Calculated properties

We ran DFT (PBEsol) on monoclinic ordered Cd0.5Hg0.5BiAs (Pm, no. 6) and found that its mean density of states in a window of roughly ±0.4 eV centred on EF is 0.388 states/eV per atom, its highest Gamma-point phonon wavenumber of the calculated cell is 156.7 cm-1 and its formation energy referenced to the P3m1 phases of HgBiAs and CdBiAs is 1.304 meV atom⁻¹. We ran mBEEF on rhombohedral ordered W1.5Mo1.5Al (R32, no. 155) and found that its average volume per atom is 14.9 Å3/atom. When trigonal ordered Cd0.5Hg0.5S0.5Se0.5 (P3m1, no. 156) is calculated with HSE06 hybrid DFT, the formation energy is -0.53 eV per atom. We ran BLYP+D4+SOC on trigonal Li3FrS2 (P-3m1, no. 164) and found that its bulk modulus is 8 GPa. We ran DFT (PBEsol) on trigonal CdPbSSe (P3m1, no. 156) (remark: doubtful) and found that its average electron effective mass is 0.20 m_e. We ran DFT (PBEsol) on trigonal PbGe (P3m1, no. 156) and found that its mean density of states in a window of roughly ±0.2 eV centred on EF is 0.195 states/eV per atom. We ran AM05 on orthorhombic Ti4N3O (Cmmm, no. 65) (in the unit cell of Zr4N3O) and found that its mean density of states in a window of roughly ±0.2 eV centred on EF is 0.489 states/eV per atom. We ran DFT (PBEsol) on In5P2As3 (I-4m2) and found that its stiffness matrix element C44 is 37.38 GPa, its Poisson's ratio from the Hill-averaged bulk and shear moduli is 0.295, its Vickers hardness HV from an empirical formula is 4.260 GPa, its aggregate compressional wave velocity VP is 4.288 km s⁻¹, its transverse elastic wave velocity in the polycrystal is 2.312 km s⁻¹ and its θD^el is 255.9 K.